Simulation summary

hexagonal Pd6GeSi2 (P-6), at 3 GPa / DFT (PBE) / density of states within about 0.2 eV of the Fermi level: 0.240 states/eV per atom
tetragonal Re2MoO9 (I4/mmm), I4/mmm order with 67% unlike pairs / DFT (PBE) / volume: 14 Å³ per atom
cubic platinum monogermanide (P213) / rSCAN / density of states within about 0.2 eV of the Fermi level: 0.290 states/eV per atom
WGeSi (I4mm) / PBEsol+SOC / density of states within about 0.2 eV of the Fermi level: 0.152 states/eV per atom / mean Fermi velocity: 4.711 10⁵ m/s
monoclinic CoNi2Cu (P2/m) / DFT (PBE) / net moment: 0.7 μB per atom
tetragonal Li6O2ClBr (P4/mmm), +2.4% uniaxial strain along [001] / PBEsol+D3(BJ) / calculated smallest direct gap: 4.569 eV
WSe2, sheet / optB88-vdW / lowest optical phonon at the zone centre (negative if imaginary): 165.6 cm⁻¹
tetragonal HfZrTi2O8 (I-4), +1.5% biaxial strain in the (001) plane / PBE0 / calculated smallest direct gap: 5.525 eV
NbMoV2O8 (Pmmm), -0.8% biaxial strain in the (001) plane / SevenNet-l3i5 (machine-learned potential) / energy relative to the unstrained cell: 1.692 meV/atom / mean in-plane stress, positive in tension: -3.221 GPa
HfTiN2 (P4/mmm) / DFT (PBE) (remark: without LO-TO splitting) / top optical phonon: 548 cm⁻¹
hexagonal carbon dioxide (P6222), at 12 GPa / DFT (r2SCAN) (remark: doubtful) / hole mass (harmonic mean over directions): 1.571 m_e
monoclinic CoPtPd2Si4 (Pm), +1.5% uniaxial strain along [001] / WC / density of states within about 0.2 eV of the Fermi level: 0.271 states/eV per atom
ZnSc2O4 spinel, +1% biaxial strain in the (001) plane / rev-vdW-DF2 / calculated band gap: 3.0 eV
orthorhombic zinc metagermanate (Ibam), on the lattice of ZnSiO3 / PBE0@PBE / calculated band gap: 5.1 eV
W3MoO12 (P4), -2% biaxial strain in the (100) plane / PET-OMat-S (machine-learned potential) / volume: 14 Å³ per atom
trigonal AlBN2 (P-3m1), at 6 GPa / PBE+D3(BJ) / hole mass (harmonic mean over directions): 2.292 m_e
MgCdCl4, 2D form / PBE+D3(BJ) (remark: doubtful) / lowest optical phonon at the zone centre (negative if imaginary): 101.5 cm⁻¹
trigonal ScInGa2O6 (P3m1), +1% biaxial strain in the (0001) plane, other dimensions held / DFT (PBEsol) / energy relative to the unstrained cell: 3.029 meV/atom / mean in-plane stress, positive in tension: 4.341 GPa
NbSnS3Se (P3m1) / DFT (PBE) / density of states within about 0.2 eV of the Fermi level: 0.363 states/eV per atom
Ba3TaSn2O9 (P4/mmm) / SevenNet-0 (machine-learned potential) / volume: 15 Å³ per atom
In4P3As (Cm) / PET-OMat-S (machine-learned potential) / elastic Debye temperature: 275.1 K
trigonal PbCaSb4O12 (P-31m), +2% uniaxial strain along [1-100] / DFT (PBEsol) / mean transverse strain: -0.726 %
ScTaPd6 (P4/mmm), +1.5% uniaxial strain along [001] / DFT (PBEsol) (remark: doubtful) / density of states within about 0.2 eV of the Fermi level: 0.222 states/eV per atom
rhombohedral Li2TaNbO6 (R-3), -3.6% uniaxial strain along [0001], other dimensions held / HSE06@PBE / calculated smallest direct gap: 4.865 eV